Compound	Symmetry	Case	Method	Calculated smallest direct gap [eV]
orthorhombic barium hafnium titanium oxide Ba3HfTi2O9	Pmm2	under uniaxial strain of -1.6% in the [010] direction	DFT-PBEsol	2.552